crystal & symmetry & functional & result \\
\hline
La2FeNi3As4 & P-4m2 & r²SCAN & mean net atomic charge of La from Bader analysis 1.55 e; mean net atomic charge of Fe from Bader analysis 0.34 e; mean net atomic charge of Ni from Bader analysis -0.16 e; mean net atomic charge of As from Bader analysis -0.74 e \\
C14H12FeN2O6 & C2/c & r²SCAN+rVV10 & mean net atomic charge of N from Bader analysis -1.33 e; mean net atomic charge of H from Bader analysis 0.09 e; mean net atomic charge of Fe from Bader analysis 1.57 e; mean net atomic charge of C from Bader analysis 0.53 e; mean net atomic charge of O from Bader analysis -1.24 e \\
KBePuSe3 & P21/m & r²SCAN+rVV10 & on-site magnetic moment m_Pu 4.80 μ_B \\
TiTeSe & P3m1 & r²SCAN+rVV10 & resistivity–mean free path product along the worst axis 214 ×10⁻¹⁶ Ω m² \\
MnRh5B2 & Immm & r²SCAN & n(Mn 3d) per atom summed over filled states 5.4; occupied Mn 3d band centre relative to E_F -2.96 eV; n(Rh 4d) per atom summed over filled states 8.2; occupied Rh 4d band centre relative to E_F -3.05 eV; n(B 2p) per atom summed over filled states 2.3; occupied B 2p band centre relative to E_F -4.78 eV \\
CuCdAlS3 & Cm & r²SCAN & m_h* along b 0.40 m₀; m_h* (2° from c) 2.6 m₀; effective hole mass along a direction tilted 2° from the normal to the b–c plane 29 m₀ \\
Pu5Os3 & I4/mcm & r²SCAN & absolute local spin moment on Os including SOC 0.55 μ_B; total spin magnetization with SOC 23.72 μB per formula unit \\
CaPdGe & P-62m & r²SCAN & V/N 19.6 Å³ per atom \\
CuMgPtO4 & Imma & r²SCAN & net magnetic moment μ 0.00 μB/atom \\
C24H12B2N4S4 & P-1 & r²SCAN+rVV10 shifted to the HSE06 gap & n(0) 2.26; optical dielectric constant 5.09; Δn (long-wavelength limit) 1.179; Δn(589 nm) 1.988; direct absorption edge (α = 1 μm⁻¹) 1.22 eV; calculated E_onset − E_g 0.01 eV \\
MnRh5Zn4 & P4/mmm & r²SCAN & average Bader volume of Mn 10.1 Å3; average Bader volume of Rh 16.4 Å3; average Bader volume of Zn 10.5 Å3 \\
AgTcO4F & P-1 & r²SCAN+rVV10 & enthalpy of formation -1.21 eV/atom \\